Compound & Space group & Method & Remark & Energy of mixing from TiNiSi and TiPtSi in the F-43m structure [meV/atom] \\
\hline
tetragonal Ti$_2$NiPtSi$_2$ & P$\bar{4}$m2 & PBEsol & doubtful: it includes the strain energy of another functional's geometry & 19.04 \\